Formula  Space group  System  Method  Result
BaBiO3  #221  -  GGA-PBEsol  ν (Hill average) 0.280; longitudinal acoustic velocity (polycrystalline average) 5.049 km s⁻¹; vt (polycrystal) 2.792 km s⁻¹; Debye temperature from elastic wave velocities 363.7 K
WSSe  P-6m2  +1% biaxial strain in the (0001) plane  r2SCAN+D3(BJ)  average volume per atom 19.5 Å^3/atom
InGaAl3Sb5  #160  R3m ordering, 7% unlike pairs  r²SCAN  formation energy per atom -0.23 eV/atom
In2PbFeCl6  R-3  -  GGA-PBEsol  average volume per atom 27.0 Å^3/atom
Pb3SSe2  #164  -  PET-MAD-S 1.6 (machine-learned potential)  lowest zone-centre optic mode frequency (negative when imaginary) 39.78 cm^-1
CuAsN2  #1  -  SCAN  DOS near EF (about ±0.4 eV) 0.428 states/eV per atom
Lu6Zn4CdSi  #65  -  HSE06  calculated bandgap 0.00 eV
InGaAl5P7  #160  (0001) plane strained biaxially by +1%  HSE06  lattice parameter along the a axis 3.951 Å; lattice parameter c 66.83 Å; D_calc 2.957 g/cc; mean nearest-neighbour (NN) spacing 2.380 Å; distance from phosphorus to the closest atom in its first coordination shell 2.355 Å; distance from phosphorus to the furthest atom in its first coordination sphere 2.551 Å